Computed values

niobium molybdenum silicide NbMoSi [P-62m], Mn-for-Mo substitution, 16.7% Mn substitution
functional: HISS
density of states within about 0.4 eV of the Fermi level: 0.225 states/eV per atom

4H-ZnS [P63mc], Ge substituting for S (site 1 of 2), 1 in 16
functional: DFT-r2SCAN
remark: doubtful: the moment doesn't fit the electron count, so bands are partly filled on this k-mesh
net spin moment of the cell: 0.875 μB
largest spin moment on one atom: 0.216 μB

Sc5CoAg4 intermetallic [P4/mmm]
functional: DFT-PBEsol
transverse speed of sound in a polycrystal: 2.294 km/s
elastic Debye temperature: 290.7 K

MgCd2Se2Te [P3m1], neutral Te interstitial, supercell size: 24 atoms
functional: r2SCAN0
calculated widest gap near the Fermi level: 2.615 eV
calculated gap between filled and empty levels: 2.615 eV

YbCr2Si2 [I4/mmm], (100) surface, 3.7 Å film
functional: DFT-r2SCAN
remark: doubtful
work function: 3.74 eV

TaRh3, (0001) film, about 11 Å thick
functional: SOGGA
work function: 4.98 eV

manganese nickel silicide Mn2Ni3Si [P63/mmc], Cu-for-Si substitution, 1 out of 6
functional: DFT-r2SCAN
density of states within about 0.4 eV of the Fermi level: 0.500 states/eV per atom
spin polarisation near the Fermi level: -16.94 %
net spin moment of the cell: 52.97 μB
largest spin moment on one atom: 3.975 μB

Ti3Sn intermetallic [Pm-3m], Ge-for-Sn substitution, 1 out of 8
functional: BEEF-vdW
substitution energy: -0.50 eV

RhCo7 intermetallic [P-6m2]
functional: DFT-PBEsol
density of states within about 0.4 eV of the Fermi level: 1.103 states/eV per atom
spin polarisation near the Fermi level: -28.06 %
largest spin moment on one atom: 1.743 μB

PtPdTe3S, Au substituting for Pt in a sheet, 1 in 4
functional: DFT (LDA)
substitution energy: 1.16 eV

magnesium zinc oxide MgZnO2 [P3m1], neutral Zn-site vacancy, 36-atom supercell, elemental reference states
functional: DFT (LDA)
remark: doubtful: it includes the strain energy of another functional's geometry
formation energy: 6.08 eV

Cu12InGaSn2 intermetallic [P-6m2]
functional: r2SCAN-L
remark: doubtful: it includes the strain energy of another functional's geometry
formation energy: 0.01 eV/atom